Cs₂SeCl₂F₄ (space group I4/mmm, No. 139) | r²SCAN+rVV10 | computed smallest valence-to-conduction band separation at the same k-point: 2.80 eV